PBE predicts that ZrSnS2Se2 (C2, #5) ((1+1) SL) (remark: doubtful) has a directional harmonic mean hole mass ⟨1/m_h*⟩⁻¹ of 1.887 m_e.

vdW-DF-cx gives zirconium tetrachloride (P2/c, #13) (remark: doubtful) a directional harmonic mean hole mass ⟨1/m_h*⟩⁻¹ of 1.892 m_e.

r²SCAN+D4 predicts that In3AlAs2P2 (Amm2, #38) ((1+1) SL) has a directional harmonic mean hole mass ⟨1/m_h*⟩⁻¹ of 0.156 m_e.

r2SCAN predicts that RbLiS (P4/nmm, #129) has a directional harmonic mean hole mass ⟨1/m_h*⟩⁻¹ of 1.150 m_e.

PBE+D3(BJ) predicts that hafnium tetrachloride (P2/c, #13) (remark: doubtful) has a directional harmonic mean hole mass ⟨1/m_h*⟩⁻¹ of 1.778 m_e.

PBE+D3(BJ) gives TiCl4 (P2/c) (remark: doubtful) a directional harmonic mean hole mass ⟨1/m_h*⟩⁻¹ of 1.288 m_e.

r2SCAN gives Pb3CdSe4 (C2/m, #12) a directional harmonic mean hole mass ⟨1/m_h*⟩⁻¹ of 0.215 m_e.

BLYP predicts that CsKSn2I6 (P4/mmm, #123) ((1+1) SL) has a directional harmonic mean hole mass ⟨1/m_h*⟩⁻¹ of 0.098 m_e.